Computed values

Within DFT (r2SCAN), an O atom (neighbours In at 2.05 Å (which has 5 O), Zn at 2.09 Å (5 O), In at 2.11 Å (5 O), In at 2.45 Å (6 O)) in InGaZnO4 (amorphous, quench rate = 270 K/ps) (sample 6, generated by quenching, no defect introduced) (remark: not checked against measurements; a learned potential made the glass) is found to have an O 1s binding energy shift in the initial-state approximation, relative to the O mean in the pristine film of -0.27 eV.